Simulation summary

AlN(10-10) surface passivated with one fluorine atom on every top-layer aluminum and one hydrogen atom on every top-layer nitrogen, etch step *Al + *NH2 + HBr(g) → *Al-Br + NH3(g) (HBr turning NH2 into NH3; once the site has reacted with 1 HBr), 0.93 nm² surface cell by r²SCAN+rVV10 (remark: the reference surface relaxed to a lower form; the saddle covers only a later part of the step) -> Al-Br distance at the transition state (a bond that the reaction forms) 2.82 Å, N-H distance at the transition state (a bond that the reaction forms) 1.06 Å, scissile Br–H bond length in the transition structure 1.99 Å, N-Al bond length at the saddle point, shorter of two broken bonds 1.98 Å, N-Al bond length at the saddle point, longer of two broken bonds 2.69 Å